Computed values

At the r²SCAN level, diffusion of the pair of substitutional S and a vacancy on Si sites along the (114)[1-10] symmetric tilt grain boundary in C11b WSi2 (remark: not checked against measurements) shows a segregation energy referenced to the identical defect in bulk WSi2 (negative values favor segregation) of -2.48 eV.